Calculated properties

a single Re adatom on Pt(111) was studied in transition-state theory on r2SCAN+rVV10 (remark: this method missed its lab check on barriers; the program warned about an electronic state; the prefactor is assumed, and may be tenfold off), where its atomic exchange rate per path, adatom with surface atom, at 25 °C equals 0.034 s⁻¹, its atomic exchange rate per path, adatom with surface atom, at 100 °C equals 24 s⁻¹, its atomic exchange rate per path, adatom with surface atom, at 250 °C equals 43000 s⁻¹ and its atomic exchange rate per path, adatom with surface atom, at 400 °C equals 2.8e+06 s⁻¹. N migration toward the interior of TiSi at its Si/Ti-terminated (210) facet (axes b < c < a, the most weakly bound atom of an adsorbed layer of 5.1 N atoms/nm² (5 per cell), with the others left on the surface, from its most stable site up to 2.15 Å deep to that 2.15 to 4.3 Å deep) was studied in BEEF-vdW on rescaled rev-vdW-DF2 geometries (remark: not checked against measurements), where its overall energy barrier without zero-point correction equals 1.68 eV. An ordered monolayer of the thiol C10H5F17S (R-SH → RS* + H*, R = 1H,1H,2H,2H-perfluorodecyl, H* on a surface anion) on adsorbate-free rutile-type TiO2(110) (3.49 molecules/nm², 2 per cell) was studied in rev-vdW-DF2 (remark: this kind of calculation missed its lab check; sensitive to the slab's thickness; such tilts were far too large; protons moved, so the layer isn't quite the equation's product), where its average angle between the molecular tails and the surface normal equals 24 deg. An O atom (bonded to 2 In and 1 Zn; 2.27 Å from the defect) at interstitial H (charge -1; as a hydroxyl; nearest metals Zn at 2.6 Å, In at 2.6 Å, In at 2.7 Å, In at 2.8 Å and In at 2.8 Å) in amorphous In-Zn oxide (In:Zn = 5:1) was studied in LAK on r2SCAN geometries (remark: such values missed their lab check; a learned potential made the glass; it may ionize in a larger cell; metals trap two of the electrons, and in HSE06 such forms are almost never as stable as charge +1; includes a lasting rearrangement of the glass), where its electric quadrupole coupling constant C_Q of the O-17 nucleus equals 2.21 MHz. the reaction WBr5(g) + 15/17 (CH3)3CNH2(g) → W(s) + 20/17 CH3CCH(g) + 0.4412 N2(g) + 5 HBr(g) was studied in ωB97M(2) with measured sublimation enthalpies (remark: the same calculation in ωB97M-V missed its lab check), where its change in enthalpy on reaction, ΔH, at 298 K equals 4.18 eV. Within LAK on r2SCAN geometries, an In atom (bonded to 5 O at 2.03 to 2.50 Å) in a-InGaZnO (In:Ga:Zn = 5:1:6) (quenched sample no. 6, free of defects) (remark: such values missed their lab check, which had only other elements; a learned potential made the glass) is found to have a C_Q (e²qQ/h) of ¹¹⁵In of 282 MHz. MoCl5 adsorbed on Mo(321) precovered with 10.8 H per nm² (1.11 nm² cell) was studied in RPBE//rev-vdW-DF2 (remark: the same calculation in rev-vdW-DF2 missed its lab check on clean surfaces; it may split as it lands; an adsorbed state may be short-lived), where its ΔΔE_ads vs. clean surface (positive = weaker binding) equals 1.91 eV. A surface Mg atom (bonded to 5 O, and to F of the adsorbate; 0.1 Å above the adsorbate-free surface's top heavy atom) beside reacted NF3 (split into FN (on Mg and O) and 2 × F (on Mg)) on bare MgO(100) (coverage 0.71 per nm²) was studied in r2SCAN ΔSCF on r2SCAN+rVV10 geometries (remark: its lab check passed, but had no case like this; other products may be lower), where its Mg 2p3/2 BE shift from the substrate signal equals 0.99 eV, its initial-state component of the Mg 2p3/2 binding energy shift with respect to the substrate line equals 0.70 eV and its final-state term of ΔEB(Mg 2p3/2) relative to the substrate peak equals 0.29 eV. A Sn atom (bonded to 4 Cl) of intact adsorbed SnCl4 on clean TiN(100) (areal coverage of 0.86 per square nanometer) was studied in PBEsol ΔSCF on r2SCAN+rVV10 geometries (remark: its lab check passed, but had no case like this; its calibration, in a metal, may not carry over), where its Sn 3d5/2 core-level binding energy (CLBE, Fermi-level reference, aligned to one measured peak) equals 486.73 eV. Within HSE06 on r2SCAN geometries, zirconium replacing silicon at the Shockley partial of 30° character in cubic silicon (Fd-3m, cubic) (Burgers vector 1/6⟨112⟩, line along ⟨110⟩, glide plane (111), core structure: glide set, with its core atoms paired along the line, one defect per 15.4 Å of line) (remark: the same calculation in r2SCAN missed its lab check) is found to have a defect–dislocation binding energy at EF = EV + 0.16 eV, positive for attraction of 1.17 eV and a defect–dislocation binding energy at EF = EV + 1.11 eV, positive for attraction of 1.17 eV. The etch step (*Ge)(*Si)(*SiH)Ge(OH) + H2O(g) → (*Ge)(*SiH)Ge(OH)2 + *SiH (H2O breaking the Ge-Si back bond) on Si0.5Ge0.5(100)-(2×1), with one H on each dimer atom (at the Ge that starts bonded to O at 1.81, Si at 2.40, Si at 2.48 and Ge at 2.45 Å, whose 2.40 Å bond breaks, 1.22 nm² cell) was studied in transition-state theory on RPBE//r2SCAN+rVV10 (remark: r2SCAN+rVV10 missed its lab check on barriers; one random arrangement of the alloy), where its common logarithm of the rate in s⁻¹ per empty site for crossing the barrier from the gas at 1 Torr and 25 °C equals -26.5, its common logarithm of the rate in s⁻¹ per empty site for crossing the barrier from the gas at 1 Torr and 250 °C equals -14.4 and its common logarithm of the rate in s⁻¹ per empty site for crossing the barrier from the gas at 1 Torr and 600 °C equals -7.8. Pca2₁ Hf0.5Zr0.5O2 with Al on 12.5% and Mo on 6.25% of the cation sites (zero external stress, single Hf13Zr13Al4Mo2O64 SQS cell, concerted ferroelectric switching by O migration across the cation layers via Pbcm) was studied in DFT-r2SCAN (remark: not checked against measurements), where its ferroelectric switching barrier equals 178.2 meV per formula unit, its energy difference between the reversed and initial states at fixed dopant positions equals 6.2 meV per formula unit and its Psp (half the switching charge along c) equals 86.3 μC/cm².